formula, system, theory, remark, result
a-Si₃N₄ slab terminated by NH₂ (4.3 nm⁻²) and NH (4.3 nm⁻²), "reaction C5H9O2* + H2O → tBuCOOH + OH* at a full inhibitor layer of pivalic acid (bound by tBuCOOH + NH2* → C5H9O2* + NH3; 3.4 per nm²), 1.16 nm² of surface per supercell", optB88-vdW//r2SCAN+rVV10, r2SCAN+rVV10 missed its lab check on layers' densities and losses; its edge-sharing tetrahedra may be unusually reactive; one patch of a glass that a learned potential made; the slab has a lower form, reaction energy (from the separated reactants to the adsorbed products) -0.90 eV; reaction energy (from the separated reactants to the separated products) 0.23 eV; desorption energy of the gaseous product 1.13 eV
amorphous InGaZnO₄ surface with an OH density of 6.9 nm⁻², "reaction O-H* + Ru(EtCp)2 → O-Ru(EtCp)* + EtCpH (Ru(EtCp)2 = bis(ethylcyclopentadienyl)ruthenium), 1.16 nm² of surface per supercell", HSE06-D3(BJ)//r2SCAN+rVV10, not checked against measurements; one patch of a glass that a learned potential made; the slab has a lower form, "reaction energy (from the separated reactants to the adsorbed products) 0.10 eV; reaction energy (from the separated reactants to the separated products) 1.74 eV; reaction energy (from the separated reactants to the separated products, with the surface annealed) 1.52 eV; desorption energy of the gaseous product 1.64 eV"
CH₃C* dissociation to CH₂C* + H* at the (111) surface of molybdenum, -, RPBE//rev-vdW-DF2, not checked against measurements, reaction energy (each species adsorbed separately) -0.29 eV
"amino-functionalized HfO₂(001) (monoclinic phase, μ-NH₂ coverage 3.8/nm², μ-OH coverage 3.8/nm²)", "reaction SiMe3(NMe2) → SiMe3* + NMe2* (SiMe3(NMe2) = (dimethylamino)trimethylsilane), 1.06 nm² of surface per supercell", HSE06-D3(BJ)//r2SCAN+rVV10, not checked against measurements; the slab has a lower form, reaction energy (from the separated reactants to the adsorbed products) -0.06 eV
amorphous SiO_x (x = 1.75) in a supercell of composition Si₄₀O₇₀, "reaction Si-O + HF → Si-F + H-O of one molecule with one Si-O bond, one site picked for a low-lying product, d(Si–O) = 1.63 Å, ∠Si–O–Si = 139°, attacked Si bound to 4 O, leaving O to 2 Si", r2SCAN on r2SCAN+rVV10 geometries, the same calculation in r2SCAN+rVV10 missed its lab check on reaction energies; the glass is a bond-switching model, "reaction energy (from the free gas and the empty glass, negative if favourable) -0.88 eV"
"Si(110), with one F on each top Si atom", "etch step (*Si)(*SiF)2SiF + F(g) → (*SiF)2SiF2 + *Si• (F• breaking the Si-Si back bond), 1.25 nm² cell", rev-vdW-DF2//r2SCAN+rVV10, not checked against measurements, reaction energy (from the separated reactants to the product) -3.67 eV
the reaction Ta(NH)Cl4* → Ta(NH)Cl3* + Cl* on N-terminated ε-TaN(10-11), -, optB88-vdW//rev-vdW-DF2, this method puts whole depositions too far uphill; a bond is so stretched that an adsorbate may be little more than its pieces, reaction energy (each species adsorbed separately) -1.27 eV
"fluorinated α-Al₂O₃(0001), θ(F) = 15.3 nm⁻²", "ligand transfer F* + BCl3 → Cl* + BFCl2, which hands Cl to a top Al atom (originally bonded to 3 O and 3 F), periodic surface cell, 1.37 nm² in area", RPBE//r2SCAN+rVV10, not checked against measurements; a surface atom is also pulled from its site, "reaction energy (from the separated reactants to the adsorbed products, before desorption) 1.69 eV"
elementary step BHOC(CH₃)(CHC(CH₃)(O))* → BOC(CH₃)(CHC(CH₃)(O))* + H* over the Ir(211) slab, -, r2SCAN+rVV10//rev-vdW-DF2, not checked against measurements, reaction energy (each species adsorbed separately) -1.22 eV
reaction CO* → C* + O* on Rh(111) precovered with 4.0 CHC per nm², slab area 1.01 × 10⁻¹⁴ cm² per cell, RPBE//rev-vdW-DF2, not checked against measurements; the surface itself rearranges; the layer rearranges into a lower form than its reference, reaction energy (each species adsorbed separately) 1.93 eV
SiHOH(a) → SiOH(a) + H(a) on the Si-terminated (112) face of the tetragonal polymorph of MoSi₂, -, optB88-vdW//rev-vdW-DF2, not checked against measurements; the surface itself rearranges, reaction energy (each species adsorbed separately) -0.06 eV
surface reaction AlH(CH₃)₂Cl(ads) + TaCl₄(ads) → Ta(CH₃)Cl₄(ads) + AlH(CH₃)Cl(ads) on Al-terminated Al₃Ta(110), -, RPBE//rev-vdW-DF2, this method puts whole depositions too far uphill; the program warned about an electronic state, reaction energy (each species adsorbed separately) 0.66 eV
elementary step CH₃CHO* + * → CH₃CO* + H* on RuAl(100) with Al termination, -, optB88-vdW//rev-vdW-DF2, not checked against measurements, reaction energy (each species adsorbed separately) 0.36 eV
"TiN(111) capped by 1 ML O in the next-layer N positions, with one in three O bearing H", "reaction OH* + BuPO3H2 → O2P(OH)Bu* + H2O (BuPO3H2 = butylphosphonic acid), 0.93 nm² of surface per supercell", RPBE//r2SCAN+rVV10, not checked against measurements, reaction energy (from the separated reactants to the separated products) 0.62 eV
elementary step SiClI* + * → SiCl* + I* on Mo₃Si(110) with Si termination, -, rev-vdW-DF2, not checked against measurements, reaction energy (each species adsorbed separately) -0.13 eV
the reaction CH3N* → CH2N* + H* on Al/Co-terminated CoAl(110), -, RPBE//rev-vdW-DF2, not checked against measurements, reaction energy (each species adsorbed separately) -0.30 eV
Si₀.₅Ge₀.₅(100)(2×1) with one H per dimer atom, "etch step (*Ge)(*GeH)(*Si)SiH + H(g) → (*Ge)(*Si)SiH2 + *GeH• (H• breaking the Si-Ge dimer bond, from the Si side), one Si at the site coordinated before the step to H at 1.49 Å, Si at 2.36 Å and Ge at 2.40 and 2.45 Å, 1.22 nm² simulation cell", HSE06-D3(BJ)//r2SCAN+rVV10 with a ωB97M-V cluster correction, not checked against measurements; one random arrangement of the alloy, reaction energy (from the separated reactants to the product) -1.53 eV
amorphous Ta₂O₅ surface with an OH density of 4.7 nm⁻², "reaction O-H* + HfCl4 → O-HfCl3* + HCl at a full inhibitor layer of acetylacetone (enol) (bound by Hacac + OH* → C5H7O2* + H2O; 3.1 per nm²), less one molecule per cell,, 1.27 nm² of surface per supercell", ωB97M-V//r2SCAN+rVV10, not checked against measurements; one patch of a glass that a learned potential made; the slab has a lower form, reaction energy (from the separated reactants to the adsorbed products) -1.88 eV; reaction energy (from the separated reactants to the separated products) -1.58 eV
the reaction SiClCH2CHCH2* → SiCH2CHCH2* + Cl* on Ni-terminated δ-Ni2Si(100) (axes b < a < c), -, rev-vdW-DF2, not checked against measurements, reaction energy (each species adsorbed separately) -0.19 eV
amorphous silicon oxyfluoride (SiOF) whose F atomic fraction is 7% (represented by Si₃₆F₈O₆₈), "reaction Si-O + H2 → Si-H + H-O of one molecule with one Si-O bond, one site chosen for a low TS energy: bond length 1.62 Å, Si under attack bound to 1 F and 3 O, departing O bound to 2 Si, ∠Si–O–Si = 135°", PBE0-D3(BJ) on r2SCAN+rVV10 geometries, the same calculation in r2SCAN+rVV10 missed its lab check on reaction energies; the glass is a bond-switching model, "reaction energy (from the free gas and the empty glass, negative if favourable) 0.75 eV"
wurtzite-type CoO(0001) surface with a bridging OH coverage of 5.7 nm⁻² (model of the native oxide of Co), "reaction MoCl5 → MoCl5* (between the inhibitors) at a full inhibitor layer of aniline (bound by aniline + OH* → C6H6N* + H2O; 3.6 per nm²), 1.40 nm² of surface per supercell", optB88-vdW//r2SCAN+rVV10, not checked against measurements; this method nearly closes the oxide's gap, reaction energy (from the separated reactants to the adsorbed products) -2.73 eV
CHNH₂(a) → CNH₂(a) + H(a) on the Si-terminated (112) face of the tetragonal polymorph of WSi₂, -, r2SCAN+rVV10//rev-vdW-DF2, not checked against measurements; the surface itself rearranges, reaction energy (each species adsorbed separately) -0.15 eV
elementary step AlH₂I* + * → AlHI* + H* on Al₃Ti(110) with Al termination, -, RPBE//rev-vdW-DF2, this method puts whole depositions too far uphill, reaction energy (each species adsorbed separately) 0.09 eV
borophosphosilicate glass with three B and two P to 14 Si (modelled as Si28B6P4O75), "reaction B-O + NH3 → B-NH2 + H-O of one molecule with one B-O bond, mean over 3 typical bonds", r2SCAN on r2SCAN+rVV10 geometries, the same calculation in r2SCAN+rVV10 missed its lab check on reaction energies; the glass is a bond-switching model, "reaction energy (from the free gas and the empty glass, negative if favourable) 0.35 eV"
clean (110) surface of tungsten, "reaction PhPO3H2 → C6H6O3P* + H* (by C-H scission; PhPO3H2 = phenylphosphonic acid), 1.13 nm² of surface per supercell", optB88-vdW//r2SCAN+rVV10, not checked against measurements, reaction energy (from the separated reactants to the adsorbed products) -3.61 eV
amorphous SiO₂ surface with an OH density of 4.1 nm⁻², "reaction O-H* + Hf(MeCp)2Me(OMe) → O-Hf(MeCp)2Me* + MeOH (Hf(MeCp)2Me(OMe) = methoxo(methyl)bis(methylcyclopentadienyl)hafnium) at a full inhibitor layer of trimethoxy(propyl)silane (bound by Si(nPr)(OMe)3 + H* → SiC5H13O2* + CH4O; 2.8 per nm²), less one molecule per cell,, 1.45 nm² of surface per supercell", rev-vdW-DF2//r2SCAN+rVV10, not checked against measurements; a spectator ligand has slipped on or left its metal; one patch of a glass that a learned potential made; the slab has a lower form, reaction energy (from the separated reactants to the adsorbed products) 0.03 eV
vitreous Zr₂Al₂O₇, "reaction Zr-O + HF → Zr-F + H-O of one molecule with one Zr-O bond, one Zr–O bond (2.03 Å, chosen for a low saddle-point energy), Zr under attack 7-fold coordinated by O, leaving O shared by 1 Al and 2 Zr at 104° and 129° to the bond", PBE0-D3(BJ) on r2SCAN+rVV10 geometries, the same calculation in r2SCAN+rVV10 missed its lab check on reaction energies; a learned potential made the glass; other bonds change too; the search is unsure in glasses with a metal; the molecule falls apart with no barrier; the attacked bond doesn't fully break, "reaction energy (from the free gas and the empty glass, negative if favourable) -0.73 eV"
Ru(0001) surface covered by a quarter monolayer of oxygen on hcp sites in a (2×2) pattern, "reaction BuSH → SBu* + H* (by S-H scission, on the surface's metal atoms; BuSH = butanethiol), 1.01 nm² of surface per supercell", optB88-vdW//r2SCAN+rVV10, not checked against measurements, "reaction energy (from the separated reactants to the adsorbed products, with the surface annealed) -2.12 eV"
dissociation of adsorbed Co(cyclo[CCHCHCHCH])(CO)₂ into Co(CO)₂* and cyclo[CCHCHCHCH]* on Co(0001), -, RPBE//rev-vdW-DF2, this method puts whole depositions too far uphill, reaction energy (each species adsorbed separately) 0.43 eV
vitreous Ta₃N₅, "reaction Ta-N + H2O → Ta-OH + H-N of one molecule with one Ta-N bond, lowest among the bonds of this kind examined", rev-vdW-DF2 on r2SCAN+rVV10 geometries, the same calculation in r2SCAN+rVV10 missed its lab check on reaction energies; a learned potential made the glass; the search is unsure in glasses with a metal; the attacked bond doesn't fully break, "reaction energy (from the free gas and the empty glass, negative if favourable) -1.30 eV"
reaction SiOCH(CH2N(CH3)2)(CH3)* → dmap* + Si* on Ni/Si-terminated NiSi(111) precovered with 7.8 O per nm², "1.16 nm² cell, dmap: 1-dimethylamino-2-propoxide", optB88-vdW//rev-vdW-DF2, not checked against measurements; the surface itself rearranges; the layer rearranges into a lower form than its reference; the layer has a lower arrangement that the search missed; the search may have missed a lower arrangement of the layer, reaction energy (each species adsorbed separately) -0.32 eV
splitting of cyclo[CH(SiH)CHCHCHCH]* into cyclopentadienyl* and SiH* on CsCl-type RuSi(110) with mixed Ru/Si termination, -, rev-vdW-DF2, not checked against measurements, reaction energy (each species adsorbed separately) 0.53 eV